Simulation summary

| Compound | System | Theory | Remark | ΔE_B(Ta 4f7/2) relative to the substrate line [eV] |
|---|---|---|---|---|
| clean cubic TaN(100) in a distorted geometry | surface Ta atom (bonded to 5 N and H, and to C of the adsorbate; 0.7 Å below the adsorbate-free surface's top heavy atom; one of 2 alike) beside intact adsorbed AlMe3, coverage 0.65 per nm² | RPBE ΔSCF on r2SCAN+rVV10 geometries | its lab check passed, but had no case like this; the thin slab distorts; the surface is metastable, as it has a lower form; the slab is probably too thin, so it may be 0.4 eV off | -0.11 |